HSE06 predicts that Se on Si's site next to interstitial H in diamond cubic Si (Fd-3m) (charge 0, spin 1/2, about C3v symmetry, nucleus: Si with 4 Si at 2.35 to 2.36 Å, 5.84 Å from the atom with the most spin, mean of 3 alike) (remark: the cell is far too small for this state; the isotropic part lacks core polarization) has an isotropic part of the ²⁹Si hyperfine tensor of -19.0 MHz and a silicon-29 dipolar hyperfine coupling constant (A∥ − A_iso)/2 of -0.32 MHz. r2SCAN on HSE06 geometries predicts that vanadium (V, which isn't a vacancy) on Si's site next to a vacancy of C in 4H-SiC (P63mc) (4H polytype, charge 0, spin 1/2, on the hexagonal site of C and the hexagonal site of Si, about Cs symmetry, nucleus: Si with 3 C at 1.88 to 1.93 Å, 2.72 Å from the atom with the most spin) (remark: the isotropic part lacks core polarization) has an isotropic part of the ²⁹Si hyperfine tensor of 186 MHz and a silicon-29 dipolar hyperfine coupling constant (A∥ − A_iso)/2 of 17.1 MHz.